Calculations on Cu3NiF6 (C2/m, #12) with r²SCAN+U yield a max. atomic-sphere spin moment m_s of 1.73 μB.
Calculations on B3N3H6Cl6 (Pnma, #62) with r²SCAN+rVV10 yield an average QTAIM atomic volume of B of 1.9 Å³, an average QTAIM atomic volume of N of 12.2 Å³, an average QTAIM atomic volume of H of 3.3 Å³ and an average QTAIM atomic volume of Cl of 30.6 Å³.